First-principles data

Calculations on the dissociation of adsorbed CO2 into adsorbed CO and O on O-precovered Rh(211) (7.5 O atoms per nm²) (1.07 nm² of surface per periodic cell) with harmonic transition-state theory on rev-vdW-DF2 (remark: this method missed its lab check on clean surfaces' barriers; the barrier may be too high, as the path starts above the reactants' lowest state; the layer rearranges into a higher form than its reference, and a lower one may exist) yield a log10(k_f/s⁻¹) at 200 °C of -0.7, a log10(k_f/s⁻¹) at 300 °C of 1.3, a log10(k_f/s⁻¹) at 400 °C of 2.7, a log10(k_rev/s⁻¹) at 300 °C, per site at unit coverages of 7.1 and a log10(s_r) at 300 °C, with s_r the reactive sticking coefficient without blocking by the layer of -10.5.
Calculations on the reaction MoCp2Cl2* + Al(CH3)3* → MoCp2Cl* + Al(CH3)3Cl* on Mo(110) with harmonic transition-state theory on RPBE//rev-vdW-DF2 (remark: the barrier may be far too high, as the path may not begin at the reactant's lowest pose; only an estimate, as no saddle converged) yield a log10 of the forward reaction rate per site in s⁻¹ at unit coverages and 200 °C of 7.2, a log10 of the forward reaction rate per site in s⁻¹ at unit coverages and 300 °C of 8.2 and a log10 of the forward reaction rate per site in s⁻¹ at unit coverages and 400 °C of 9.0.
Calculations on the reaction CH3CH(CH3)OH* → CH3CH(CH3)O* + H* on Ir(111) precovered with 2.5 Me-amd per nm² (1.61 nm² cell, Me-amd: N,N'-dimethylacetamidinate) with harmonic transition-state theory on r2SCAN+rVV10//rev-vdW-DF2 (remark: the same calculation in rev-vdW-DF2 missed its lab check on clean surfaces' barriers; may be too fast, as any rise to the separated fragments isn't counted) yield a log10(k_f/s⁻¹) at 200 °C of 6.7, a log10(k_f/s⁻¹) at 300 °C of 7.6 and a log10(k_f/s⁻¹) at 400 °C of 8.2.